DFT results

Within ωB97X-D3(BJ), gaseous FeCpEt(CO) (name: carbonyl(cyclopentadienyl)(ethyl)iron) (remark: a ground state's spin is unsure) is found to have a Fe partial atomic charge (Hirshfeld) of 0.04 e, a q_Hirshfeld(Cp) of 0.03 e, an ethyl ligand charge (Hirshfeld) of -0.03 e and a net Hirshfeld charge on coordinated CO of -0.04 e.